Simulation summary

DFT-r2SCAN run on Ti3Ni on top of a-HfO2 (remark: a learned potential made the glass) finished: work function of the parted electrode = 3.53 eV, unrelaxed work of separation = 3.80 J/m²
DFT-r2SCAN run on Hf3Si on top of a-HfSiO4 (remark: a learned potential made the glass) finished: work function of the parted electrode = 3.44 eV, unrelaxed work of separation = 2.50 J/m²
DFT-r2SCAN run on Ir3Mo on top of a-ZrO2 (remark: a learned potential made the glass) finished: work function of the parted electrode = 4.71 eV, unrelaxed work of separation = 2.51 J/m²
DFT-r2SCAN run on Mo on top of a-Al2O3 (remark: a learned potential made the glass) finished: work function of the parted electrode = 4.06 eV, unrelaxed work of separation = 2.12 J/m²